formula & space group & theory & result \\
\hline
silicon monotelluride & Cmc2_1 & r²SCAN+D4 & BTE-calculated LTC along the a axis at 300 K using r2SCAN 13.60 W/m·K; b-axis κl at T = 300 K obtained by solving the BTE with the r²SCAN functional 1.34 W/m·K; κL along c at 300 K (r2SCAN-BTE) 14.19 W/m·K; four-phonon contribution to the total scattering rate of heat-carrying phonons at 300 K (BTE, r2SCAN) 10.0 %; phonon mean free path at which the normalized cumulative κL reaches 0.5 (BTE with r2SCAN, T = 300 K) 28.4 nm; lattice contribution to the thermal conductivity at 300 K (directional average, single isotope per element, r2SCAN + BTE) 10.19 W/m·K \\
Na2LiMnF5 (sodium lithium manganese fluoride) & Ima2 & r²SCAN+U, with HSE06's ε∞ & total (electronic + ionic) dielectric constant 6.4 \\
CaAsPO6 & P-6c2 & DFT (r2SCAN) & net spin moment 0.00 μB per atom \\
Li2LuCu2Te4 (lithium lutetium copper telluride) & P-3m1 & optB86b-vdW & formation energy from the elements -0.73 eV per atom \\